HZO (HfZrO4) (P-1, #2), Zn dopant on a Hf site (Zn(Hf)), atomically ordered alloy; r²SCAN; zinc Bader net charge at a total defect charge of 0: 1.39 e; zinc Bader net charge at a total defect charge of -2: 1.41 e